Simulation summary

Si (Fd-3m), W substituting for Si at an undissociated screw dislocation, Burgers vector 1/2⟨110⟩, line along ⟨110⟩, core structure: glide set, reconstructed with a double period, one defect per 15.4 Å of line by dielectric-dependent r2SCAN hybrid on r2SCAN geometries (remark: the same calculation in r2SCAN missed its lab check) -> segregation energy to the dislocation for charge state 0, sign chosen so that positive means attraction 0.91 eV
InP (F-43m), interstitial H at the In-core 90° Lomer dislocation, Burgers vector 1/2⟨110⟩, line along ⟨110⟩, glide plane (001), core structure: 5/7 ring, one defect per 16.7 Å of line by dielectric-dependent r2SCAN hybrid on r2SCAN geometries (remark: the same calculation in r2SCAN missed its lab check in Si; includes the potential of a charged line, which depends on the cell; the crystal between the cell's cores is strongly sheared) -> segregation energy to the dislocation for charge state +1, sign chosen so that positive means attraction 1.22 eV
GaAs (F-43m), H_i at the As core of the vacancy-type Frank partial, partial with b = 1/3⟨111⟩ bounding a (111) stacking fault, ξ ∥ ⟨110⟩, lowest-energy core of those found, 1 defect per 16.0 Å of line length by r²SCAN (remark: this method missed its lab check in Si; the clean core has a lower form, which was corrected for; includes the potential of a charged line, which depends on the cell) -> segregation energy to the dislocation for charge state +1, sign chosen so that positive means attraction 1.40 eV, segregation energy to the dislocation for charge state -1, sign chosen so that positive means attraction 1.71 eV
GaN (P63mc), nickel interstitial at a perfect basal screw dislocation with b = 1/3⟨11-20⟩, Burgers vector 1/3⟨11-20⟩, line along ⟨11-20⟩, core structure: shuffle set, in the middle of a six-membered ring, one defect per 12.7 Å of line by HSE06 on r2SCAN geometries (remark: the same calculation in r2SCAN missed its lab check in Si) -> segregation energy to the dislocation for charge state +1, sign chosen so that positive means attraction 2.14 eV, segregation energy to the dislocation for charge state +2, sign chosen so that positive means attraction 1.81 eV, segregation energy to the dislocation for charge state 0, sign chosen so that positive means attraction 2.47 eV